{"formula": "monoclinic AlGa3In2Y2N8", "sg": "Pm", "xc": "PET-MAD-S 1.6+D3(BJ) (machine-learned potential)", "cell volume per atom [Å³ per atom]": 13.8}